Calculated properties

Within r2SCAN+U, nickel iron oxide (Ni7Fe22O40) (C2, monoclinic) is found to have a magnetic moment of 0.35 Bohr magnetons per atom.
Within r2SCAN+U+rVV10, Fe4SiCl12F4 (F-43m, cubic) is found to have a magnetic moment of 0.00 Bohr magnetons per atom.
Within r²SCAN, Be4LiBN4 (Pmmn, orthorhombic) is found to have a magnetic moment of 0.00 Bohr magnetons per atom.
Within r²SCAN, zirconium tantalum tungsten carbide (Zr2TaW2C3) (I4/mmm, tetragonal) is found to have a magnetic moment of 0.00 Bohr magnetons per atom.
Within r2SCAN+U+rVV10, TiGa2O4Se (Ibam, orthorhombic) (remark: the magnetic order is undecided) is found to have a magnetic moment of 0.06 Bohr magnetons per atom.
SrW5Ge3 (P-1) was studied in r²SCAN, where its magnetic moment equals 0.00 Bohr magnetons per atom.
Within r²SCAN, VWN3 (P63mc) is found to have a magnetic moment of 0.00 Bohr magnetons per atom.
Within r²SCAN, zirconium niobium oxide (ZrNb2O5) (I-4m2, tetragonal) is found to have a magnetic moment of 0.00 Bohr magnetons per atom.
intermetallic Fe2NbIn (P3m1, trigonal) was studied in r2SCAN+rVV10 (remark: the magnetic order is undecided), where its magnetic moment equals 0.53 Bohr magnetons per atom.
Within r²SCAN, Ba2CuCoN2 (Cmcm) is found to have a magnetic moment of 0.00 Bohr magnetons per atom.
Within HSE06, copper tungsten oxide (Cu10W8O29) (C2/m, monoclinic) is found to have a magnetic moment of 0.00 Bohr magnetons per atom.
Within r2SCAN+U, DyCrO3 (Pnma) (remark: 4f moments left out) is found to have a magnetic moment of 0.00 Bohr magnetons per atom.